First-principles data

According to r2SCAN+D3(BJ), SrInSnH [P3m1] (remark: doubtful: it includes the strain energy of another functional's geometry) has an enthalpy of formation of -0.5 eV atom⁻¹.
According to HSE, the Ti-Sn-Pb compound Ti6SnPb [F4132] (superlattice with 2/2 periodicity) has a mean atomic volume of 18 Å³/atom.
According to GGA-PBEsol, Sc4CuAuZnAl [R-3m] (superlattice with 2/2 periodicity) has an enthalpy of formation of -0.5 eV atom⁻¹.
At the GGA-PBEsol level, ThSnS3 [P21/m] shows a mean atomic volume of 24 Å³/atom.